According to r²SCAN, BaLaAg$_2$ (space group Pmn2$_1$, No. 31) has a shear modulus of 12.4 GPa, a Young modulus of 33.2 GPa, a Poisson ratio of 0.34, a crystal density of 6.38 g cm⁻³, a bulk modulus B of 35.3 GPa and a universal anisotropy index (5G_V/G$_R$ + K$_V$/K$_R$ − 6) of 0.06.

According to r2SCAN+rVV10, Sr$_4$BiTe$_3$ (space group Pm-3m, No. 221) has a shear modulus of 16.7 GPa, a Young modulus of 42.9 GPa, a Poisson ratio of 0.29, a crystal density of 5.22 g cm⁻³, a bulk modulus B of 33.9 GPa and a universal anisotropy index (5G_V/G$_R$ + K$_V$/K$_R$ − 6) of 2.6.

At the r²SCAN level, GdCu$_3$(OH)$_6$Cl$_3$ (space group P-3m1, No. 164) shows a shear modulus of 28.0 GPa, a Young modulus of 73.4 GPa, a Poisson ratio of 0.31, a crystal density of 4.11 g cm⁻³, a bulk modulus B of 64.2 GPa and a universal anisotropy index (5G_V/G$_R$ + K$_V$/K$_R$ − 6) of 0.91.

At the r²SCAN level, YTiCo$_4$ (space group F-43m, No. 216) shows a shear modulus of 41.0 GPa, a Young modulus of 112 GPa, a Poisson ratio of 0.36, a crystal density of 7.37 g cm⁻³, a bulk modulus B of 137 GPa and a universal anisotropy index (5G_V/G$_R$ + K$_V$/K$_R$ − 6) of 1.7.